Simulation summary

We ran r²SCAN+D3(BJ) on In7GaTe3Se5 (P3m1) (at 1.5 GPa) and found that its volume is 29.8 Å³/atom.
When Mo2WPd3AlGe2 (Pm, no. 6) (using the Mo2WCo3AlGe2 cell parameters) is calculated with DFT-r2SCAN, the density of states within about 0.2 eV of the Fermi level is 0.594 states/eV per atom.
When Hf6MnAsP (P-6, no. 174) (spin-unpolarized) is calculated with DFT-HSE06, the density of states within about 0.4 eV of the Fermi level is 0.536 states/eV per atom.
We ran SevenNet-l3i5 (machine-learned potential) on MgCd2Sn2Te5 (R-3m) and found that its volume is 30.1 Å³/atom.
When Ge5Si3C6 (Cm, no. 8) is calculated with DFT-r2SCAN, the density of states within about 0.4 eV of the Fermi level is 0.096 states/eV per atom.
When Ag8CuSn3 (P3m1, no. 156) is calculated with r²SCAN+D3(BJ), the volume is 18.9 Å³/atom.
We ran SevenNet-0 (machine-learned potential) on K2CaH4 (I4/mmm, no. 139) and found that its formation energy is -0.35 eV/atom.
We ran MACE-MPA-0 (machine-learned potential) on Mg3HfAu4 (P4/mmm, no. 123) and found that its lowest optical phonon at the zone centre (negative if imaginary) is 42.10 cm⁻¹.